{"formula": "gaseous CuCp(py)", "case": "name: (cyclopentadienyl)(pyridine)copper", "xc": "r2SCAN-D4//ωB97X-D3(BJ)", "remark": "not checked against measurements; the double hybrid and the other functionals disagree", "ionization energy without geometry relaxation [eV]": 6.49, "AIE [eV]": 6.40}
{"formula": "gaseous C2F4", "case": "name: tetrafluoroethylene", "xc": "PBE0-D3(BJ)//ωB97X-D3(BJ)", "ionization energy without geometry relaxation [eV]": 10.32, "AIE [eV]": 9.69}
{"formula": "gaseous WI", "case": "name: tungsten monoiodide", "xc": "ωB97M-V//ωB97X-D3(BJ)", "remark": "not checked against measurements; includes a large, rough spin-orbit shift", "ionization energy without geometry relaxation [eV]": 7.71, "AIE [eV]": 7.64}
{"formula": "gaseous Ni(O2CH)", "case": "name: (formato)nickel", "xc": "PBE0-D3(BJ)//ωB97X-D3(BJ)", "remark": "not checked against measurements", "ionization energy without geometry relaxation [eV]": 8.37, "AIE [eV]": 8.22}